First-principles data

a-InGaZnO (In:Ga:Zn = 1:1:2), O atom (bonded to 2 In and 1 Zn; 2.79 Å from the defect) at an O vacancy (charge +2; the missing O was bonded to 1 In and 2 Ga; nearest metals Ga at 1.8 Å, In at 2.4 Å, Ga at 2.7 Å, Ga at 3.2 Å and In at 3.6 Å)
functional: HSE06 on r2SCAN geometries
remark: such values missed their lab check; a learned potential made the glass
quadrupole coupling C_Q of ¹⁷O: 4.73 MHz

the reaction Ru(cymene)(chd)* → Ru(cymene)* + chd* on Ru(0001) precovered with 5.7 CO per nm², 1.59 nm² cell, chd: 1,3-cyclohexadiene, cymene: p-cymene
functional: rev-vdW-DF2
remark: this method missed its lab check on clean surfaces' barriers; the barrier may be too high, as the path starts above the reactants' lowest state; the path may rise further; only an estimate, as no saddle converged
activation barrier from the adsorbed reactant: 1.56 eV

SiH3N(CH3)2/Nb(110) (clean surface), coverage 0.81 per nm², intact
functional: vdW-DF2
remark: at best metastable, as a reacted form is lower in r2SCAN+rVV10
shortest bond from adsorbate Si to surface Nb: 2.71 Å

rutile TiO2 (space group P42/mnm), Ga on Ti's site next to interstitial H, charge 0, C1 symmetry, local vibrational mode: the highest of 2, mainly a stretch of O-H
functional: RPBE at r2SCAN's lattice
remark: the perfect host has unstable modes in r2SCAN
harmonic wavenumber: 3456 cm-1

Mo(110)-(2×1)-O with O in threefold hollows at half-monolayer coverage, band of the umbrella of CH3 bonded to N (mixed with the antisymmetric deformation of CH3 bonded to N; 2 modes per cell) at the reacting site after the step SiMe3(NMe2) → SiMe3* + NMe2*, 1.1 nm² cell
functional: PBEsol
remark: not checked against measurements; the product may have lower forms
infrared intensity (per cell, field normal to the surface): 0.4 km/mol

(111) face of bare iridium, ordered monolayer of the carboxylic acid C12H24O3 (R-COOH → RCOO* + ½ H2, R = 11-hydroxyundecyl), 3.93 molecules per nm², 1 per cell
functional: rev-vdW-DF2
remark: not checked against measurements
work function of the uncoated surface: 5.78 eV

a-InGaZnO (In:Ga:Zn = 2:3:1), Ga atom (bonded to 4 O; to 5 O without the defect; 2.66 Å from the defect) at an O vacancy holding two H (charge +2; as one H on metal and a hydroxyl; the missing O was bonded to 2 In and 2 Ga; nearest metals Ga at 1.9 Å, Ga at 2.4 Å, In at 2.5 Å, In at 3.0 Å and In at 3.4 Å)
functional: r2SCAN
remark: such values missed their lab check; a learned potential made the glass
quadrupole coupling C_Q of ⁷¹Ga: -12.7 MHz
field-gradient asymmetry η: 0.68

the reaction Al(N(CH3)2)2(CH3)* → Al(N(CH3)2)2* + CH3* on Al-terminated D023-ZrAl3(110)
functional: RPBE//rev-vdW-DF2
remark: this method puts whole depositions too far uphill
reaction energy (each species adsorbed separately): 0.04 eV

amorphous Ga2O3, Ga atom (bonded to 5 O; 3.91 Å from the defect) (the higher in coupling of 2 such) at an O vacancy holding one H (charge +1; as H on metal; the missing O was bonded to 3 Ga; nearest metals Ga at 1.7 Å, Ga at 1.9 Å, Ga at 2.8 Å, Ga at 2.9 Å and Ga at 3.2 Å)
functional: r2SCAN
remark: such values missed their lab check; a learned potential made the glass
quadrupole coupling C_Q of ⁷¹Ga: -19.2 MHz
field-gradient asymmetry η: 0.76

a-InGaZnO (In:Ga:Zn = 1:4:1), O atom (bonded to 3 Ga; 3.78 Å from the defect) at an O vacancy holding one H (charge -1; as H on metal; the missing O was bonded to 2 Ga; nearest metals Ga at 1.9 Å, Ga at 2.3 Å, Zn at 2.6 Å, Ga at 2.9 Å and Zn at 3.0 Å)
functional: r2SCAN
remark: not checked against measurements; a learned potential made the glass; metals trap two of the electrons, and in HSE06 such forms are almost never as stable as charge +1; without the cell's charged background, about 0.2 eV higher per unit of positive charge; with the core hole its sign may differ
initial-state O 1s binding-energy shift (relative to its element's mean in the defect-free film): 0.16 eV
initial-state O 1s binding-energy shift (relative to the same atom without the defect): 0.16 eV

3C-SiC (space group F-43m), Ag on Si's site, net spin 2 μB at charge -1 and 1 μB at charge -2
functional: HISS + one-dimensional multiphonon theory with HSE06 coupling
remark: the spin is unsure; from an extrapolated curve; such values missed their lab check badly, and real capture can be far faster
direct multiphonon capture cross-section at 300 K (electron capture at charge -1): 5.3e-17 cm²

In-Zn-O in the amorphous phase (In:Zn at. ratio 1:5), O atom (neighbours Zn at 1.91 Å (which has 3 O), Zn at 1.98 Å (4 O), Zn at 2.05 Å (4 O), In at 2.27 Å (5 O); 1.65 Å from the defect) at an O vacancy (charge +2; the missing O was bonded to 4 Zn; nearest metals Zn at 1.9 Å, Zn at 2.2 Å, Zn at 2.5 Å, Zn at 2.5 Å and Zn at 3.3 Å), 1 eV broadening, energy scale calibrated to ZnO's measured peak
functional: LAK with a full core hole on r2SCAN geometries
remark: not checked against measurements; a learned potential made the glass
peak cross-section of the O K-edge absorption (1st of 3 peaks): 1.17 Mb
peak cross-section of the O K-edge absorption (2nd of 3 peaks): 0.66 Mb
peak cross-section of the O K-edge absorption (3rd of 3 peaks): 0.45 Mb

VSi2 (vanadium disilicide) (space group P6222), P_i, most stable site, P next to 4 Si and 4 V, P taken from PH3 with release of H2
functional: r2SCAN+rVV10 on rescaled r2SCAN geometries
remark: not checked against measurements
solution energy (without zero-point energy): 3.90 eV
solution energy (with zero-point energy from r2SCAN): 3.74 eV

ZnInGaO4 (indium gallium zinc oxide) (space group R3m), As_O, ordered model, (1 Ga + 3 Zn)-coordinated O site, neutral, 1 unpaired electron, 1e20 defects/cm³, averaged over directions
functional: r2SCAN + T-matrix and Boltzmann transport
remark: this method missed its lab check; leaves out scattering by the defect's spin or reorientation; the real, disordered material conducts heat much less well
lattice thermal conductivity at 200 K: 19.9 W/(m K)
lattice thermal conductivity at 400 K: 10.7 W/(m K)
lattice thermal conductivity at 600 K: 7.44 W/(m K)

gas-phase ion-pair formation e⁻ + Mg(NH2)(NHtBu) → Mg(NH2)⁻ + NHtBu⁺ (rearranged) + e⁻
functional: r2SCAN-D4//ωB97X-D3(BJ)
remark: not checked against measurements
thermochemical threshold energy at 0 K: 7.19 eV

F/NH-terminated β-Si3N4(0001) (6.0 F/nm², 6.0 NH/nm²), etch step (*N)2SiF2 + H(g) → (*N)SiF2• + *NH (H• breaking the Si-N back bond, from the N side; once the site has reacted with 1 HF; the site also has a dative bond to *NH2), 1.50 nm² cell
functional: HSE06-D3(BJ)//r2SCAN+rVV10
remark: its electronic state is in doubt; one edge is a state of the slab's back
calculated gap of the thin slab with its surface states (after the step, with any gaseous product gone): 0.06 eV

V/N co-substituted polar orthorhombic HfO2, V at 12.5% of the cation sublattice and N at 6.25% of the anion sublattice, stress-free, one quasi-random Hf28V4O60N4 cell
functional: r2SCAN
mean static permittivity (at fixed strain): 25.9
static permittivity along the long axis a (at fixed strain): 20.0
static permittivity along b (at fixed strain): 28.5
static permittivity along the polar axis c (at fixed strain): 29.3

NbSi2 (space group P6222), Mn migration by the vacancy mechanism, on Nb's site, paired with a vacancy of Nb
functional: RPBE on r2SCAN geometries
magnetic moment of Mn (in the lowest state): 0.36 μB

S atom adsorbed on the surface of a freestanding 1T-PtSe2 monolayer
functional: r2SCAN+rVV10 with spin–orbit coupling
remark: such values missed their lab check
transition level above valence band (0/-1): 1.99 eV
transition level below conduction band (0/-1): -0.59 eV
transition level relative to the vacuum level (0/-1): -3.76 eV

glassy SnO2, reaction Sn-O + NH3 → Sn-NH2 + H-O of one molecule with one Sn-O bond, at one 2.04 Å bond picked for a low product, with the attacked Sn bonded to 6 O, and the leaving O to 2 Sn at an angle of 141° to the bond
functional: r2SCAN+rVV10
remark: a learned potential made the glass; other bonds change too
zero-point correction to the energy of the molecule beside the bond before it reacts (relative to the free gas and the empty glass): 0.14 eV
zero-point correction to the reaction energy (from the free gas and the empty glass): 0.15 eV

In-Ga-O in the amorphous phase (In:Ga at. ratio 1:5), O atom (bonded to 3 Ga; 2.93 Å from the defect) at an O vacancy holding two H (charge +2; as one H on metal and a hydroxyl; the missing O was bonded to 1 In and 2 Ga; nearest metals Ga at 1.8 Å, Ga at 1.9 Å, In at 2.5 Å, Ga at 3.2 Å and Ga at 3.6 Å)
functional: r2SCAN
remark: such values missed their lab check; a learned potential made the glass
quadrupole coupling C_Q of ¹⁷O: 5.91 MHz
field-gradient asymmetry η: 0.22

a-InGaZnO (In:Ga:Zn = 3:2:1), O atom (bonded to 1 In and 2 Zn; 2.55 Å from the defect) at interstitial H (charge -1; as a hydroxyl; nearest metals Ga at 2.5 Å, In at 2.6 Å, Zn at 2.6 Å, Zn at 3.0 Å and In at 3.1 Å)
functional: LAK on r2SCAN geometries
remark: such values missed their lab check; a learned potential made the glass; it may ionize in a larger cell; metals trap two of the electrons, and in HSE06 such forms are almost never as stable as charge +1; includes a lasting rearrangement of the glass
quadrupole coupling C_Q of ¹⁷O: 5.88 MHz

a-InGaZnO (In:Ga:Zn = 3:1:1), In atom (with a share of the trapped electrons; neighbours O at 2.15, 2.20, 2.24, 2.27 and 2.44 Å; nearest metal In at 2.93 Å; 1.95 Å from the defect) at an O vacancy (charge 0; the missing O was bonded to 3 In and 1 Zn; nearest metals In at 2.0 Å, In at 2.1 Å, Zn at 2.5 Å, In at 2.7 Å and Zn at 2.9 Å)
functional: r2SCAN ΔSCF
remark: not checked against measurements; a learned potential made the glass; it may ionize in a larger cell
core-level In 3d binding-energy shift (relative to its element's mean in the defect-free film): -0.58 eV

α-quartz silica (space group P3221), Zr_Si–P_Si center, in its lowest form at each charge
functional: DD-r2SCAN
remark: not checked against measurements
lowest principal value of the elastic dipole (positive if it expands the crystal) (charge +1, Fermi level at the valence band top): -4.1 eV
middle principal value of the elastic dipole (positive if it expands the crystal) (charge +1, Fermi level at the valence band top): 3.3 eV
highest principal value of the elastic dipole (positive if it expands the crystal) (charge +1, Fermi level at the valence band top): 9.7 eV